## pristine Cu(111), benzotriazole adsorbed, 0.88 nm² of surface per supercell
optB88-vdW//r2SCAN+rVV10 results
remark: not checked against measurements
energy change on adsorption of the intact molecule (negative if bound): -0.88 eV

## a-Si3N4 with an areal density of 4.3 per nm² for NH2 and 4.3 per nm² for NH, bis(2,4-dimethylpentadienyl)ruthenium adsorbed on a full inhibitor layer of acetic acid (bound by AcOH + NH2* → C2H3O2* + NH3; 4.3 per nm²), 1.16 nm² of surface per supercell
HSE06-D3(BJ)//r2SCAN+rVV10 results
remark: not checked against measurements; one patch of a glass that a learned potential made; the slab has a lower form
energy change on adsorption of the intact molecule (negative if bound): -0.77 eV

## amorphous SiO2 with 4.1 OH per 100 Å² of surface, SiCl4 adsorbed, 1.45 nm² of surface per supercell
ωB97M-V//r2SCAN+rVV10 results
remark: not checked against measurements; one patch of a glass that a learned potential made; the reference surface relaxed to a lower form; the slab has a lower form
energy change on adsorption of the intact molecule (negative if bound): -0.62 eV

## amorphous Al2O3 with 7.2 OH per nm², Mo(C6H6)2 adsorbed on a full inhibitor layer of aniline (bound by aniline + OH* → C6H6N* + H2O; 4.5 per nm²), less one molecule per cell,, 1.11 nm² cell
r2SCAN+rVV10 results
remark: not checked against measurements; a structure isn't fully relaxed; one patch of a glass that a learned potential made; the slab has a lower form
energy change on adsorption of the intact molecule (negative if bound): -0.68 eV

## TiN(111) covered by a complete O layer continuing the N sublattice, with H on one third of the O atoms, trimethoxy(propyl)silane adsorbed, 0.93 nm² of surface per supercell
optB88-vdW//r2SCAN+rVV10 results
remark: not checked against measurements; includes a surface proton's move
energy change on adsorption of the intact molecule (negative if bound): -1.44 eV

## Si(100) (2×1) reconstructed surface with every dimer atom capped by one H, tetrakis(dimethylamido)molybdenum adsorbed, 1.18 nm² of surface per supercell
rev-vdW-DF2//r2SCAN+rVV10 results
remark: not checked against measurements; an electron probably moves on adsorption
energy change on adsorption of the intact molecule (negative if bound): -0.71 eV

## pristine W(110), Mo(CO)6 adsorbed on a full inhibitor layer of benzaldehyde (bound by benzaldehyde → C7H5O* + ½ H2; 2.0 per nm²), 1.48 nm² of surface per supercell
optB88-vdW//r2SCAN+rVV10 results
remark: not checked against measurements
energy change on adsorption of the intact molecule (negative if bound): -0.50 eV

## amorphous HfO2 with 6.7 OH per 100 Å² of surface, (cyclopentadienyl)trimethoxohafnium adsorbed, 1.19 nm² of surface per supercell
ωB97M-V//r2SCAN+rVV10 results
remark: not checked against measurements; one patch of a glass that a learned potential made
energy change on adsorption of the intact molecule (negative if bound): -3.03 eV

## pristine Ru(0001), methoxo(methyl)bis(methylcyclopentadienyl)hafnium adsorbed on a full inhibitor layer of 3-hexyne (bound by hexyne → C6H9* + ½ H2; 3.2 per nm²), less one molecule per cell,, 1.57 nm² of surface per supercell
r2SCAN+rVV10 results
remark: not checked against measurements
energy change on adsorption of the intact molecule (negative if bound): -0.70 eV

## pristine Mo(110), octylphosphonic acid adsorbed, 1.54 nm² of surface per supercell
optB88-vdW//r2SCAN+rVV10 results
remark: not checked against measurements; crowded by its periodic images
energy change on adsorption of the intact molecule (negative if bound): -2.28 eV

## wurtzite CoO(0001) with 5.7 bridging OH per nm² (a model of native cobalt oxide), H2 adsorbed on a full inhibitor layer of acetic acid (bound by AcOH + OH* → C2H3O2* + H2O; 5.7 per nm²), 1.40 nm² of surface per supercell
r2SCAN+rVV10 results
remark: this method missed its lab check on layers' densities and losses
energy change on adsorption of the intact molecule (negative if bound): -0.08 eV

## amorphous TiO2 with 4.1 OH per 100 Å² of surface, tricarbonyl(trimethylenemethane)ruthenium adsorbed on a full inhibitor layer of butanethiol (bound by BuSH + OH* → C4H9S* + H2O; 2.7 per nm²), 1.46 nm² of surface per supercell
optB88-vdW//r2SCAN+rVV10 results
remark: not checked against measurements; one patch of a glass that a learned potential made
energy change on adsorption of the intact molecule (negative if bound): -0.95 eV

## hydroxylated monoclinic ZrO2(-111) with 4.5 bridging OH nm⁻², bis(ethylcyclopentadienyl)ruthenium adsorbed on a full inhibitor layer of acetic acid (bound by AcOH + OH* → C2H3O2* + H2O; 4.5 per nm²), 1.33 nm² of surface per supercell
ωB97M-V//r2SCAN+rVV10 results
remark: not checked against measurements
energy change on adsorption of the intact molecule (negative if bound): -1.11 eV

## amorphous WO3 with 4.1 OH per nm² (a model of tungsten's native oxide), MoO2Cl2 adsorbed on a full inhibitor layer of acetic acid (bound by AcOH + OH* → C2H3O2* + H2O; 3.4 per nm²), less one molecule per cell,, 1.46 nm² cell
r2SCAN+rVV10 results
remark: not checked against measurements; one patch of a glass that a learned potential made
energy change on adsorption of the intact molecule (negative if bound): -0.82 eV

## clean NiAl(110), MoO2Cl2 adsorbed, 0.92 nm² of surface per supercell
optB88-vdW//r2SCAN+rVV10 results
remark: not checked against measurements; a structure isn't fully relaxed
energy change on adsorption of the intact molecule (negative if bound): -2.52 eV

## amorphous Si2N2O with 1.7 NH2, 3.4 OH and 3.4 NH per nm², Si2H6 adsorbed, 1.18 nm² cell
ωB97M-V//r2SCAN+rVV10 results
remark: not checked against measurements; one patch of a glass that a learned potential made; the slab has a lower form
energy change on adsorption of the intact molecule (negative if bound): -0.55 eV